Calculated properties

The (100) surface of Cs2Rb2OAt2 (I4/mmm, #139) (8.5 Å thick) was studied in PBEsol, where its electron affinity equals 2.09 eV.

The (101) surface of Li6S2Se (I4/mmm, #139) (15.8 Å thick) was studied in HSE06, where its electron affinity equals 1.38 eV.

A two-dimensional (2D) nanosheet of MoSTe (Pmmn, #59) (N = 2 layers) was studied in r²SCAN+D3(BJ), where its electron affinity equals 4.12 eV.

The (100) surface of Li2TlMnBr6 (P-1, #2) (10.4 Å thick) was studied in r²SCAN (remark: doubtful: the cells may differ in a second way, such as a distortion that only some of them made, so their differences needn't come from the stated change), where its electron affinity equals 6.25 eV.

Within r²SCAN, the (001) surface of TlCl (Fm-3m, #225) (12.7 Å thick) is found to have an electron affinity of 2.32 eV.

Within BEEF-vdW, the (110) surface of CdF2 (P42/mnm) (10.8 Å film) is found to have an electron affinity of 5.52 eV. Experiment gives CdF2 (fluorite, Fm-3m) an electron affinity of 4 eV (single crystal, photoemission yield).

A slab cut parallel to the (110) plane of Cs2CrF6 (approximately 13 Å thick, with Cl on the outermost F sites) was studied in r²SCAN, where its electron affinity equals 6.70 eV.

Within BLYP+D3, a two-dimensional (2D) nanosheet of InGaCl6 is found to have an electron affinity of 4.41 eV.

A two-dimensional (2D) nanosheet of Hf2Ti2SnS10 was studied in WC, where its electron affinity equals 5.74 eV.

Within r²SCAN+D4, the (100) surface of LiSrBi (Pnma) (8.1 Å film) is found to have an electron affinity of 3.16 eV.

Within optPBE-vdW, the (100) surface of In5P3Sb2 (C2, #5) (19.4 Å thick) is found to have an electron affinity of 3.79 eV.

The (010) surface of RbInP (C2/m, #12) (6.2 Å thick) was studied in r²SCAN+rVV10+SOC, where its electron affinity equals 2.60 eV.

Within HSE06, the (11-20) surface of SrCuAs (P-6m2, #187) (8.3 Å thick) (remark: doubtful: this k-mesh is coarse for a metal) is found to have an electron affinity of 2.66 eV.

The (010) surface of In4AlPSb4 (Imm2) (11.2 Å film) was studied in r²SCAN, where its electron affinity equals 3.96 eV.

Within r²SCAN, Se incorporated on the Te sublattice (Se_Te) in a sheet of ZrTeHI (1 out of 9) (remark: doubtful) is found to have an electron affinity of 2.76 eV.

A slab cut parallel to the (11-20) plane of Y2CF2 (around 7 Å in thickness, indices relative to the ordered structure's axes, outermost Y exchanged for Lu) was studied in HSEsol, where its electron affinity equals 1.78 eV.